Calculated properties

HSEsol+SOC gives Bi$_{2}$InZn$_{2}$ (space group I4/mmm) a N(E) within ~0.2 eV of E$_{F}$ of 0.312 states/eV per atom. r2SCAN meta-GGA gives Cu$_{2}$SiSe$_{3}$ (space group Cc) (+0.75% biaxial strain in the (010) plane) a first-shell Si bond distance (max.) of 2.421 Å and a strain perpendicular to the (010) plane of -0.531 %. DFT (PBEsol) gives Cd2ZnSSe2 (space group Cmc21) an enthalpy of formation of -0.6 eV per atom. DFT (PBEsol) predicts that RhCr (space group R-3m) (remark: not the ground state; doubtful) has an atomic volume of 13 A^3/atom. rMS-RPBEl predicts that RhIrMn$_{3}$Te$_{8}$ (space group Cm) (at 4 GPa) has a calculated band gap E$_{g}$ of 0.0 eV. BEEF-vdW predicts that MgO$_{4}$ (space group P2/m) has a lowest ω$_{opt}$(Γ) (< 0 if imaginary) of 31.21 cm⁻¹. DFT (PBEsol) predicts that Cr$_{2}$TaCN$_{2}$ (space group P3m1) has an enthalpy of formation of -0.6 eV per atom. PET-MAD-S 1.6 (machine-learned potential) predicts that Ag$_{2}$Zn$_{3}$Pd$_{4}$ (space group Immm) has an atomic volume of 15 A^3/atom. r2SCAN meta-GGA gives ScCaS$_{2}$ (space group R-3m) a calculated band gap E$_{g}$ of 0.0 eV. DFT (PBEsol) gives Nb6Mo (space group C2/m) an atomic volume of 17 A^3/atom. DFT (PBEsol) predicts that Co$_{2}$FeB (space group Pnma) has a magnetic moment per atom of 1.1 μB/atom. MACE-MPA-0 (machine-learned potential) predicts that Mn$_{4}$V$_{3}$Ge (space group R-3m) has an elastic stiffness c44 of 123.0 GPa, a VRH Poisson's ratio of 0.299, a speed of sound (longitudinal, polycrystalline) of 7.058 km/s, a speed of sound (shear waves, polycrystal) of 3.776 km/s and a Debye temperature (elastic) of 549.1 K. DFT (PBEsol) gives CoFeTi$_{2}$ (space group P4/mmm) an atomic volume of 12 A^3/atom. PBEsol+DMFT predicts that RuMg$_{2}$H$_{6}$ (space group Fm-3m) (at 3 GPa) has a largest paramagnetic-state d-shell local moment at long times of 0.016 μ_B and a largest instantaneous d-shell magnetic moment of 1.196 μ_B. r2SCAN meta-GGA predicts that MnNi$_{3}$La$_{2}$Ge$_{4}$ (space group P-4m2) has an atomic volume of 18 A^3/atom. r2SCAN meta-GGA predicts that Sc5RhAu4 (space group P4/mmm) (on the lattice of Sc5RhPd4) has a mean nearest-neighbour distance of 2.832 Å and an average Au-site bond length (8 nearest neighbors) of 2.859 Å. r2SCAN meta-GGA gives AlInPSb (space group P-4m2) an elastic stiffness c13 of 46.20 GPa, an elastic stiffness c33 of 91.71 GPa, an elastic stiffness c44 of 41.15 GPa, a VRH Poisson's ratio of 0.273, an empirically estimated Vickers hardness of 4.980 GPa and a speed of sound (longitudinal, polycrystalline) of 4.857 km/s. r2SCAN meta-GGA predicts that ordered Ti$_{0.5}$Hf$_{2.5}$Ta$_{2}$ (space group P4/mmm) has a N(E) within ~0.2 eV of E$_{F}$ of 1.588 states/eV per atom, a G$_{VRH}$ of 38.03 GPa, a Young's modulus E in the Hill approximation of 103.9 GPa, an elastic stiffness c11 of 158.3 GPa, an elastic stiffness c12 of 132.1 GPa and an elastic stiffness c13 of 102.1 GPa. r2SCAN meta-GGA predicts that Os2PO5 (space group I41/amd) (remark: doubtful: two programs disagree under PBEsol) has a lattice constant c of 12.77 Å. DFT-LDA gives AlCoRuV (space group P4mm) (on the lattice of VRuCoGa) a magnetic moment per atom of 0.0 μB/atom. r2SCAN meta-GGA predicts that GaCoFeV (space group F-43m) (-0.8% uniaxial strain along [001]) (remark: doubtful) has an atomic volume of 12 A^3/atom. r²SCAN+D3(BJ) gives TiNbTe (space group P4/nmm) (on the lattice of TiNbSe) a calculated band gap E$_{g}$ of 0.0 eV. r2SCAN meta-GGA predicts that CuRu$_{9}$Fe$_{2}$ (space group P4/mmm) (-1.5% biaxial strain in the (001) plane) (remark: doubtful) has a N(E) within ~0.4 eV of E$_{F}$ of 0.997 states/eV per atom, a spin polarization near the Fermi level of -4.47 %, a largest single-site spin moment (m$_{max}$) of 2.620 μ_B, an elastic strain energy of 8.013 meV per atom and an average in-plane stress (σ$_{xx}$ + σ$_{yy}$)/2 (tensile > 0) of -6.183 GPa. optB88-vdW predicts that In2Cu2BiSb (space group P-4m2) (at 2 GPa) (remark: doubtful: the k-mesh, or the interpolation on it, may be too coarse) has a N(E) within ~0.2 eV of E$_{F}$ of 0.510 states/eV per atom. PET-OMat-S (machine-learned potential) gives Al$_{2}$InScN$_{4}$ (space group P3m1) (-2% uniaxial strain along [0001]) an elastic strain energy of 3.467 meV per atom and a uniaxial normal stress (compression negative) of -4.077 GPa. MACE-MPA-0 (machine-learned potential) gives NbTa$_{5}$ (space group P-3m1) a G$_{VRH}$ of 31.72 GPa, a Young's modulus E in the Hill approximation of 90.23 GPa, an elastic stiffness c11 of 232.5 GPa, an elastic stiffness c12 of 170.7 GPa, an elastic stiffness c13 of 174.3 GPa and an elastic stiffness c33 of 237.5 GPa. DFT (PBEsol) gives Ce2Cu2Cd (space group Immm) a spin polarization near the Fermi level of 55.28 % and a largest single-site spin moment (m$_{max}$) of 0.635 μ_B. r2SCAN meta-GGA predicts that La3Mn2O7 (space group I4/mmm) has a magnetic moment per atom of 0.7 μB/atom. r2SCAN meta-GGA gives BiCu$_{3}$Te$_{4}$ (space group C2/m) a mass density of 7.550 g/cc, a mean nearest-neighbour distance of 2.699 Å, an a-axis lattice constant of 11.16 Å, a b lattice parameter of 8.251 Å, a lattice constant c of 4.354 Å and a ∠(a, c) of the conventional cell of 93.61 deg. rVV10 gives PbSi$_{8}$C (space group R3m) (remark: doubtful) a N(E) within ~0.2 eV of E$_{F}$ of 0.124 states/eV per atom. DFT (PBEsol) predicts that InZn$_{2}$MnN (space group P4/mmm) has a mass density of 7.404 g/cc, a mean nearest-neighbour distance of 2.215 Å, an a-axis lattice constant of 4.218 Å and an average Zn-site bond length (2 nearest neighbors) of 2.109 Å. EAM (force field) gives Ti4Al3 (space group P6/mmm) (+1% uniaxial strain along [11-20]) (remark: doubtful: it relaxed to a cell whose proportions differ from the given one's by over 8%) an atomic volume of 17 A^3/atom.